Calculations on the (Li_i + Be_Ga) complex in monoclinic gallium oxide (charge 0, at a 4-fold site of Ga, Cs symmetry) with RPBE at r²SCAN's lattice yield a mean Be–O distance (defect Be to 3 O neighbours) of 1.567 Å and a minimum Li-O bond distance at the defect site of 1.758 Å.